DFT results

Compound & Space group & Case & Functional & Remark & Result & experimental value \\
\hline
Ba$_2$SeH$_2$ & P-3m1, trigonal & - & r2SCAN+D4 & - & directionally averaged hole effective mass (harmonic mean) 0.710 m_0 & - \\
BaSrAuSb & F-43m & - & DFT-r2SCAN & - & enthalpy of formation -1.08 eV per atom & - \\
ordered Mg$_{0.4}$Zn$_{0.6}$ & R-3m, rhombohedral & - & DFT-r2SCAN & without LO-TO splitting & highest phonon wavenumber at q = 0 (without LO–TO splitting) 248 cm^-1 & - \\
Ta2NbRu & P4/mmm & - & rev-vdW-DF2 & without LO-TO splitting & highest phonon wavenumber at q = 0 (without LO–TO splitting) 251 cm^-1 & - \\
ordered CaS$_{0.5}$Se$_{0.5}$ & R-3m, rhombohedral & - & r2SCANh & - & theoretical minimum direct energy gap 4.027 eV & - \\
Cu$_6$Ge$_2$S & P-62m, hexagonal & - & DFT-HSE06 & doubtful: it includes the strain energy of another functional's geometry & enthalpy of formation 0.06 eV per atom & - \\
HfTiSi & Ima2 & - & DFT-HSE06 & - & minimum optical phonon frequency ω$_{min}$ at the Γ point (imaginary modes negative) 114.4 cm^-1 & - \\
CaYAg$_2$Ge$_2$ & P-3m1, trigonal & - & DFT-PBEsol & - & volume per atom 21.0 Å³ per atom & - \\
ordered SrZn$_{0.5}$Cd$_{0.5}$OSe & Cm, monoclinic & at the lattice parameters of Sr$_2$ZnCdO$_2$Te$_2$ & DFT-HSE06 & - & theoretical band gap 2.43 eV & - \\
NbPdGe & P-6m2 & - & SCAN & - & theoretical band gap 0.00 eV & - \\
SrLaPSe & R3m, rhombohedral & +0.8% (0001) biaxial strain & DFT-PBEsol & without LO-TO splitting & highest phonon wavenumber at q = 0 (without LO–TO splitting) 236 cm^-1 & - \\
Mg$_3$SnO & Pm-3m, cubic & - & MACE-MPA-0 (machine-learned potential) & without LO-TO splitting & highest phonon wavenumber at q = 0 (without LO–TO splitting) 360 cm^-1 & - \\
Cs2TiBr4Cl2 & I4/mmm & - & DFT-r2SCAN & - & ρ$_{calc}$ 3.834 g/cc; average nearest-neighbor distance ⟨d$_{NN}$⟩ 2.747 Å; cell length a 7.541 Å; c 10.73 Å; average Cs-site bond length (12 nearest neighbors) 3.785 Å & - \\
YScCu2O2Te2 & P4mm & - & DFT (LDA) & - & theoretical band gap 0.41 eV & - \\
Hg3CdTe4 & P-43m & - & DFT-r2SCAN & - & volume per atom 35.5 Å³ per atom & - \\
CsNaZnO$_2$ & C2/c, monoclinic & - & DFT-r2SCAN & - & cell length a 6.508 Å; unit-cell edge length b 10.36 Å; c 5.612 Å; ρ$_{calc}$ 5.088 g/cc; average nearest-neighbor distance ⟨d$_{NN}$⟩ 2.265 Å; β (conventional cell) 119.1 deg & - \\
YNbSn & P4/nmm, tetragonal & - & DFT-r2SCAN & - & theoretical band gap 0.00 eV & - \\
CsLiHfBr$_4$Cl$_2$ & C2, monoclinic & - & DFT-r2SCAN & - & theoretical band gap 3.99 eV & - \\
Hf3CO2 & I4/mmm & - & SevenNet-l3i5 (machine-learned potential) & - & elastic stiffness c44 71.12 GPa; ν$_H$ 0.354; polycrystalline longitudinal sound velocity 5.475 km/s; polycrystalline transverse sound velocity 2.601 km/s; Debye temperature from elastic constants 373.3 K & - \\
PbGe3Si & Imm2 & - & r2SCAN+SOC & - & theoretical band gap 0.00 eV & - \\
IrBiTe & Pca2$_1$, orthorhombic & - & DFT-r2SCAN & - & ρ$_{calc}$ 12.40 g/cc; average nearest-neighbor distance ⟨d$_{NN}$⟩ 2.701 Å; cell length a 6.569 Å; unit-cell edge length b 6.566 Å; c 6.568 Å; average Bi-site bond length (4 nearest neighbors) 2.796 Å & IrBiTe (pyrite type, Pa-3): density = 12.79 g/cm³ (298 K, X-ray density) \\
ordered Mg$_{0.5}$Cd$_{0.5}$Pd & Fm-3m, cubic & - & DFT-PBEsol & - & enthalpy of formation -0.57 eV per atom & - \\
Pb$_4$O$_2$SBr$_2$ & C2/m, monoclinic & - & MACE-MPA-0 (machine-learned potential) & - & enthalpy of formation -1.11 eV per atom & - \\
ordered Mg$_{0.4}$Cd$_{0.6}$S & Cm, monoclinic & - & DFT-HSE06 & - & theoretical band gap 2.93 eV & - \\
VAgGa$_2$ & P4/mmm, tetragonal & - & DFT-PBEsol & - & minimum optical phonon frequency ω$_{min}$ at the Γ point (imaginary modes negative) 50.03 cm^-1 & - \\
Ti$_4$N$_3$ & Cmmm, orthorhombic & uniaxial strain ε = -2.25% along [010] & WC & - & theoretical band gap 0.00 eV & - \\
tungsten(III) chloride (WCl$_3$) & R-3c, rhombohedral & - & DFT-r2SCAN & doubtful: a missing or small moment may come from starting with too little spin, or none & volume per atom 21.1 Å³ per atom & - \\
VRu3 & Pm-3m & - & DFT (LDA) & - & enthalpy of formation -0.07 eV per atom & - \\
Sn2ZrS4Se2 & P3m1 & - & DFT (LDA) & - & volume per atom 22.4 Å³ per atom & - \\
Ti3HfC3N & Amm2 & - & OFR2 & - & theoretical band gap 0.00 eV & - \\
ZrSiO4 & I-4 & on the lattice of TiSiO4 & rMS-RPBEl & - & theoretical band gap 5.76 eV & unstrained ZrSiO4 (body-centred tetragonal, I41/amd): band gap = 6.5 eV (approximate) \\
BiGaO$_3$ & R-3, rhombohedral & - & SG4 & - & one-third of the trace of the high-frequency dielectric tensor 4.890; zero-frequency electronic refractive index (directional average) 2.211; Δn (n$_e$ − n$_o$) -0.096 & - \\